DFT results

At the a mean-field microkinetic model on rev-vdW-DF2 (worse than guessing on published processes) level, thermal-mode ALD of CoSi2, step 1 CoCl2, step 2 Si2Cl6, step 3 H2, on the Si-terminated CoSi2(111) growth surface (doses: 10 Pa for 2 s then 100 Pa for 10 s then 100 Pa for 10 s, with 5 s purges) (remark: this model missed its lab check; growth from the precursor alone may be false; some by-products' volatility is assumed; saturation is unsure, as dense layers rebuild the surface; unlimited, CVD-like growth from an endless supply of gas, off the film's composition) shows a net Co growth per cycle at 400 °C of 18 atoms/nm² and a net Si growth per cycle at 400 °C of 0.00 atoms/nm².